Simulation summary

When neutral interstitial silver (Ag_i) in AlAgZr (P31m) (27-atom cell, μ_i = μ_i(pure element)) is calculated with r2SCAN, the E_f is 2.21 eV.

When a neutral Mn-on-Zn antisite in Mn2ZnC (P63/mmc) (32-atom cell, from the pure elements) is calculated with PET-OMat-S (machine-learned potential), the E_f is 0.72 eV.

When a neutral nickel-on-aluminum antisite (Ni_Al) (next to 6 Al, 2 Co, 2 Ir and 4 Ni) in Al6Ni4CoIr (I4mm) (24-atom cell, μ_i = μ_i(pure element)) is calculated with r2SCAN, the E_f is 1.60 eV.

When a neutral boron interstitial (B_i) in GaCuHf4 (P4/mcc) (24-atom cell, μ_i = μ_i(pure element)) is calculated with rev-vdW-DF2 (remark: doubtful: it includes the strain energy of another functional's geometry), the E_f is -0.01 eV.

We ran r2SCAN on a neutral hydrogen interstitial (H_i) in AlGa5As2Sb4 (Cm) (36-atom cell, μ_i = μ_i(pure element)) and found that its E_f is 1.31 eV.

When a neutral phosphorus vacancy (V_P) (next to 1 Nb, 4 P and 4 Ta) in NbTaSi2P2 (P4mm) (24-atom cell, μ_i = μ_i(pure element)) is calculated with PET-MAD-S 1.6 (machine-learned potential), the E_f is 2.54 eV.

When a neutral magnesium vacancy (V_Mg) in magnesium sulphide (F-43m) (Mg-rich case, periodic cell with 54 atoms) is calculated with MACE-MPA-0 (machine-learned potential), the E_f is 5.01 eV.

When a neutral ruthenium vacancy (V_Ru) (next to 3 Ga and 5 Ti) in GaRu3Ti2 (P-3m1) (36-atom cell, μ_i = μ_i(pure element)) is calculated with PET-MAD-S 1.6 (machine-learned potential), the E_f is 2.45 eV.

We ran r2SCAN+D3(BJ) on a neutral selenium-on-sulfur antisite (Se_S) in TiHf3S2Se6 (C2/m) (36-atom cell, μ_i = μ_i(pure element)) and found that its E_f is 0.48 eV.

We ran rVV10 on a neutral lithium interstitial (Li_i) in In2LaCsBr6 (R3) (40-atom cell, μ_i = μ_i(pure element)) (remark: doubtful: it includes the strain energy of another functional's geometry) and found that its E_f is -0.19 eV.

When a neutral silicon vacancy (V_Si) in Zr4SiC2 (P21/m) (28-atom cell, μ_i = μ_i(pure element)) is calculated with PBEsol, the E_f is 2.92 eV.

When a neutral oxygen vacancy (V_O) (site 2 of 3) in MoScO4F (C2/m) (28-atom cell, μ_i = μ_i(pure element)) is calculated with r2SCAN, the E_f is 5.50 eV.